Simulation summary

Tl2ReCl5F in I4mm by r2SCAN+rVV10 => number of electrons in occupied 6s states per Tl atom 2.0, occupied Tl 6s band center relative to the valence band maximum -3.85 eV, number of electrons in occupied 6p states per Tl atom 0.5, occupied Tl 6p band center relative to the valence band maximum -3.46 eV, number of electrons in occupied 5d states per Re atom 4.9, occupied Re 5d band center relative to the valence band maximum -3.26 eV